DFT results

r2SCAN+rVV10 gives Fm-3m Al(111) on Pca21 HfO2(210) a shortest film–substrate distance of 1.84 Å and an interface dipole potential of 0.763 eV.

r2SCAN+rVV10 gives bismuth (01-12) [R-3m] on a ruthenium monosilicide (100) [P213] substrate a shortest film–substrate distance of 2.79 Å and an interface dipole potential of -0.536 eV.